{"compound": "a free-standing (100) film of 3 cation layers cut from θ (C2/m) Al2O3", "system": "indexed on a 11.8 × 2.9 × 5.6 Å cell, bare", "method": "r2SCAN+rVV10", "remark": "not checked against measurements; the k-mesh can miss a band edge", "electron affinity Eea of the termination with the higher vacuum energy, using the bulk conduction band edge [eV]": 4.09, "Eea relative to the bulk conduction-band edge (face with the lower vacuum energy) [eV]": 1.45}
{"compound": "Ni adatom on Al-terminated D513 Ni2Al3(10-11)", "system": "ideal surface with the energetically preferred termination", "method": "DFT (PBEsol)", "remark": "the same calculation in r2SCAN missed its lab check on pure metals' adatoms", "migration energy along [010] [eV]": 1.15, "activation energy for diffusion along [010] (formation + migration), stoichiometric crystal at 300 °C [eV]": 1.90}
{"compound": "gaseous AlH2(AsH3)", "system": "name: (arsine)dihydridoaluminium", "method": "ωB97M-V//ωB97X-D3(BJ)", "Al 3p weight in the hole orbital created by vertical ionization [%]": 57, "Al 3s weight in the hole orbital created by vertical ionization [%]": 18, "H 1s weight in the hole orbital created by vertical ionization [%]": 14, "proportion of the orbital losing an electron on vertical ionization that is not described by the free atoms' occupied shells [%]": 8, "root-mean-square radius of the orbital emptied on vertical ionisation [angstrom]": 1.9}
{"compound": "N(CH3)2* + NH2* formation from (CH3)2NNH2* on the (10-11) plane of ε-TaN with a terminating N layer", "method": "r2SCAN+rVV10//rev-vdW-DF2", "remark": "not checked against measurements", "reaction energy with each species adsorbed separately [eV]": -3.41}
{"compound": "HfBr4 adsorbed on bare W(110)", "system": "coverage 0.88 per nm², reacted: split into HfBr2 (on W) and 2 × Br (on W), 2 Br-Hf bonds opened", "method": "rev-vdW-DF2", "remark": "the same calculation in r2SCAN+rVV10 missed its lab check; other products may be lower", "reactive chemisorption energy, gas-phase reference (negative = exothermic) [eV]": -3.49}
{"compound": "3-atom Ir nanocluster on the (101) face of α-cristobalite SiO2 carrying 2.4 Me3SiO groups/nm² and 2.4 OH groups/nm²", "method": "r2SCAN+rVV10", "remark": "this method missed its lab check; reactions weren't searched for, so a lower one may exist", "energy of a surface-bond-breaking form relative to the ground-state intact form [eV]": -1.53}
{"compound": "gaseous TeMe(CF3)", "system": "name: methyl(trifluoromethyl)tellurium", "method": "r2SCAN-D4//ωB97X-D3(BJ)", "remark": "not checked against measurements", "vertical ionization energy [eV]": 8.61, "adiabatic IP [eV]": 8.47, "adiabatic electron affinity (AEA) [eV]": 0.59, "vertical detachment energy of the anion [eV]": 1.61}
{"compound": "gaseous TeH(SMe)", "method": "PBE0-D3(BJ)", "dipole moment of the molecule, μ [D]": 1.47, "HOMO level [eV]": -6.56, "calculated E_LUMO − E_HOMO [eV]": 5.02, "zero-point vibrational energy (ZPVE) [kJ/mol]": 119.6, "S°_298 [J/(mol K)]": 324, "harmonic wavenumber of the most intense infrared absorption [cm-1]": 2099}
{"compound": "CO-precovered Mo(110) (12.5 CO per nm²) with adsorbed H2", "system": "1.12 nm² surface supercell", "method": "r2SCAN+rVV10//rev-vdW-DF2", "remark": "the same calculation in rev-vdW-DF2 missed its lab check on clean surfaces; it may split as it lands; it binds differently on the clean surface", "change in E_ads with respect to the pristine surface (positive = less strongly bound) [eV]": 0.46}
{"compound": "gaseous SiClI3", "system": "name: chlorotriiodosilane", "method": "binary-encounter-Bethe (BEB) theory on Hartree-Fock orbitals with an ωB97M-V threshold", "remark": "not checked against measurements", "electron collisional ionisation rate coefficient in a Maxwellian plasma with kT_e = 2 eV [m³/s]": 7.9e-16, "electron collisional ionisation rate coefficient in a Maxwellian plasma with kT_e = 3 eV [m³/s]": 6.2e-15, "electron collisional ionisation rate coefficient in a Maxwellian plasma with kT_e = 5 eV [m³/s]": 3.7e-14, "electron collisional ionisation rate coefficient in a Maxwellian plasma with kT_e = 10 eV [m³/s]": 1.7e-13}
{"compound": "the reaction Rh(hfac)(CO)2(g) + 4 H2(g) → Rh(s) + 3/2 CF3CHO(g) + 5/2 CO(g) + 3/2 CH4(g) + 3/2 HF(g)", "system": "hfac: hexafluoroacetylacetonate", "method": "ωB97M-V with measured sublimation enthalpies", "remark": "this method missed its lab check", "enthalpy of reaction at 298 K [eV]": -1.28}
{"compound": "F-substituted Si(100)-(2×1):OH,H (3.4 F/nm² replacing OH, originally one OH and one H per dimer with every OH on the same side of the row)", "system": "recoil ejection of F from the surface, 1.18 nm² slab at 0 K, outermost F with 1 bond to substrate Si, launched at 6.816 eV along the outward normal, single run", "method": "r2SCAN molecular dynamics", "F rise (t = 6.76 fs) [angstrom]": 0.53, "F rise (t = 14.86 fs) [angstrom]": 1.06, "F rise (t = 23.86 fs) [angstrom]": 1.53, "F rise (t = 35.86 fs) [angstrom]": 2.03, "F rise (t = 50.86 fs) [angstrom]": 2.53, "F rise (t = 67.36 fs) [angstrom]": 3.00}
{"compound": "Cu", "space_group": "Fm-3m", "system": "cleavage through a sheet of Ti on Cu sites in the (111) plane, 4.52 Ti per nm² or 1 per 4 primitive cells of the plane, neutral cell, cut between atomic planes 2.06 Å apart", "method": "RPBE on rescaled r2SCAN geometries", "remark": "the same calculation in r2SCAN missed its lab check", "change in relaxed ideal work of fracture per Ti atom (energy at the new surface minus that in the bulk, negative if embrittling) [eV]": 0.14, "relative shift of the relaxed separation work from the pure-crystal value [%]": 4.4}
{"compound": "inward diffusion of O at the Al/Rh-terminated RhAl(110) surface", "system": "the most weakly bound atom of an adsorbed layer of 5.3 O atoms/nm² (4 per cell), with the others left on the surface, from its most stable site on the surface to that up to 2.15 Å deep", "method": "RPBE + harmonic transition-state theory on rescaled rev-vdW-DF2 geometries and vibrations", "remark": "not checked against measurements", "decadic logarithm of the 200 °C rate coefficient in s⁻¹": -12.8, "decadic logarithm of the 300 °C rate coefficient in s⁻¹": -8.3, "decadic logarithm of the 400 °C rate coefficient in s⁻¹": -5.2}
{"compound": "V_O at the 180° (100) domain wall in orthorhombic Pca2_1 ZrO2", "system": "with the tetragonal pattern reversed and the polar layers in register, charge +2, defect at (0.25, 0.25, 0.25) of the non-polar parent's cell, 4-fold O site, one defect per 51 Å² of wall", "method": "r2SCAN on r2SCAN+rVV10 geometries", "remark": "not checked against measurements; the wall slides freely from some places; uncorrected for its images' field, which can attract the wall", "E_bind (defect–wall, positive when attractive) [eV]": 0.358}
{"compound": "Cu2 cluster adsorbed on the clean (-111) surface of monoclinic HfO2", "system": "putative global minimum, unreacted with the surface", "method": "HSE06+D3(BJ)//r2SCAN+rVV10", "remark": "the same calculation in r2SCAN+rVV10 missed its lab check", "per-atom dissociation energy of the supported cluster into isolated adatoms [eV]": 0.79, "E_(N−1) + E1 − EN (adsorbed clusters and isolated adatom) [eV]": 1.58, "cluster binding energy per atom with respect to atoms in vacuum (> 0 if bound) [eV]": 2.08}
{"compound": "an isolated pair of neutral Ga and Nb atoms", "system": "lowest electronic state found, head-on collision, by centre-of-mass energy", "method": "scalar-relativistic r2SCAN", "remark": "not checked against measurements", "apsis of the collision at 1000 eV [angstrom]": 0.612, "apsis of the collision at 3000 eV [angstrom]": 0.4341}
{"compound": "the gas-phase dissociation GaMe(SMe) → Ga(SMe) + CH3", "method": "B2GP-PLYP-D3(BJ)//ωB97X-D3(BJ)", "remark": "not checked against measurements", "bond dissociation energy (BDE) at 0 K [eV]": 1.16}
{"compound": "Al2SiO5/GaN(0001) interface", "system": "Si atom (bonded to 4 O at 1.60 to 2.13 Å and 1 N at 1.89 Å; 1.1 Å into the amorphous Al2SiO5 from the interface at the N face (000-1) of GaN) in a stack", "method": "HSE06 ΔSCF", "remark": "atoms' shifts narrowly missed their lab check; one small model of the interface; the frozen core made Si's shifts 12% too large in test molecules", "ΔEB(Si 2p) referenced to the average line position inside the a-Al2SiO5 layer [eV]": 0.02}
{"compound": "polar orthorhombic HfO2 (space group 29) with cation-site Sr at 3.12% and compensating O vacancies on 1.56% of the O sublattice", "system": "single-domain (001) epitaxial film at +1% in-plane biaxial strain, single Hf31SrO63 SQS, 1 ∥ long axis, 3 ∥ polarization defined relative to the fluorite phase", "method": "DFT (LDA)", "remark": "not checked against measurements", "substrate-clamped piezoelectric constant d33,f in the out-of-plane direction [pm/V]": -4.66}
{"compound": "low-density amorphous InGaZnO4 (5.53 g/cm³)", "system": "O atom (neighbours Zn at 1.91 Å (which has 4 O), Zn at 2.04 Å (4 O), In at 2.18 Å (6 O), In at 2.25 Å (5 O)), defect-free, melt-quenched sample 1, broadened by 1 eV, energy scale aligned to the experimental peak of ZnO", "method": "r2SCAN with a full core hole", "remark": "such values missed their lab check; a learned potential made the glass", "O K-edge absorption threshold (taken at a cross-section of 0.25 Mb) [eV]": 531.75, "O K-edge XAS intensity-weighted average energy (IWAE, 528–548 eV) [eV]": 538.42, "X-ray absorption peak energy Ep (O K edge, 1st of 5 peaks) [eV]": 533.3, "photon energy of O K-edge absorption peak 2 of 5 [eV]": 535.8, "photon energy at the 3rd of 5 O K-edge absorption maxima [eV]": 539.6, "O K-edge XANES peak energy (peak 4 of 5) [eV]": 542.0}
{"compound": "aqueous [Sn(C2O4)(OH)2(H2O)2]", "system": "octahedral, singlet, ligand bound by 2 carboxyl O; ligand, in any protonation state: oxalate", "method": "ωB97M-V/SMD//B3LYP-D4 with no outer waters", "IAO charge on Sn [e]": 2.01, "intrinsic atomic orbital charge on the oxalate ligand [e]": -1.37, "average IAO charge per hydroxide ligand [e]": -0.53, "IAO group charge averaged over the water ligands [e]": 0.21, "IAO partial charge of the most positively charged hydrogen atom [e]": 0.453}
{"compound": "RuAl", "space_group": "Pm-3m", "system": "dissolved Si, rich limits set by the pure elements or spontaneous vacancies, ignoring other compounds", "method": "optB86b-vdW on r2SCAN geometries", "remark": "the same calculation in r2SCAN missed its lab check; this route is in doubt", "Q (V_Ru mechanism, equilibrium, Ru-rich, from the most stable site) [eV]": 4.97, "equilibrium activation energy for diffusion by the Al vacancy mechanism, relative to its most stable site (Ru-rich limit) [eV]": 5.36, "equilibrium activation energy for diffusion by the Ru vacancy mechanism, relative to its most stable site (Al-rich limit) [eV]": 1.37, "Q (V_Al mechanism, equilibrium, Al-rich, from the most stable site) [eV]": 6.79}
{"compound": "F-adsorbed Ge(100) (θ = 9.4 F/nm², clean starting surface: p(2×2), buckled dimers)", "system": "removal of one surface atom as GeF4(g), surface unit cell of 1.28 nm²", "method": "r2SCAN+rVV10", "remark": "not checked against measurements; a rebuilt layer, which a real surface needn't reach; an upper bound", "energy of removal at the most favourable site found, using surface ligands where any are needed [eV]": 2.44}